The reaction [C4H10O3P]H* + HfCl4 → [C4H10O3P]HfCl3* + HCl at a full inhibitor layer of butylphosphonic acid (bound by BuPO3H2 → PC4H10O3* + ½ H2; 5.7 per nm²), less one molecule per cell, on clean Ru(0001) (1.57 nm² supercell) was studied in r2SCAN+rVV10 (remark: not checked against measurements; a higher saddle may lie on the way; the reference layer relaxed to a lower form; the top may be a constrained point on the way into the layer), where its apparent activation energy relative to the separated reactants equals 0.44 eV.

A full inhibitor layer of tris(dimethylamino)(methyl)silane (bound by SiMe(NMe2)3 → SiC7H20N3* + ½ H2) on clean TiN (100) facet (1.78 nm² supercell, coverage of 1.1 molecules/nm²) was studied in optB88-vdW//r2SCAN+rVV10 (remark: r2SCAN+rVV10 missed its lab check on layers' densities and losses; its electronic state is in doubt; this layer may not form), where its layer-averaged reaction energy per molecule equals -0.92 eV.

Within transition-state theory on rev-vdW-DF2//r2SCAN+rVV10, WF6 adsorbed on a full inhibitor layer of butanethiol (bound by BuSH → C4H9S* + ½ H2; 6.1 per nm²) on clean W(110) (1.48 nm² supercell) (remark: not checked against measurements; the adsorbed precursor is ionized, so this holds only at about one per cell; with estimated vibrations) is found to have an E<sub>a</sub>(molecular desorption, 400 °C) in the Arrhenius rate law of 0.63 eV, a log10(k<sub>des</sub>/s⁻¹) for molecular desorption at 250 °C of 9.3, a log10(k<sub>des</sub>/s⁻¹) for molecular desorption at 400 °C of 10.7 and a log10(k<sub>des</sub>/s⁻¹) for molecular desorption at 550 °C of 11.6.

The reaction O-H* + Hf(NMe2)4 → O-Hf(NMe2)3* + HNMe2 (Hf(NMe2)4 = tetrakis(dimethylamido)hafnium) at a full inhibitor layer of 1-octanethiol (bound by OctSH + OH* → C8H17S* + H2O; 4.2 per nm²) on amorphous HfO<sub>2</sub> with 6.7 OH/nm² (1.19 nm² supercell) was studied in HSE06-D3(BJ)//r2SCAN+rVV10 (remark: not checked against measurements; from a constrained structure, not a true saddle; one patch of a glass that a learned potential made), where its apparent activation energy relative to the separated reactants equals 4.21 eV, its E<sub>TS</sub> − E<sub>IS</sub>, with the adsorbed state as initial state (IS) equals 4.85 eV and its ΔE‡ shift of the TS level by the inhibitor (inhibited − uninhibited, best site on each) equals 6.26 eV.